According to GW (G₀W₀@PBE), ReO3-type WO3 (-4.5% uniaxial strain along [001]) has a computed direct gap Eg,dir of 2.032 eV. As measured, unstrained WO3 (P21/c) has a smallest direct gap of 3.5 eV (direct optical gap, photoelectrochemical). At the LAK level, hexagonal In2GaAlS6 in No. 187 (at 1 GPa) shows a computed direct gap Eg,dir of 1.363 eV.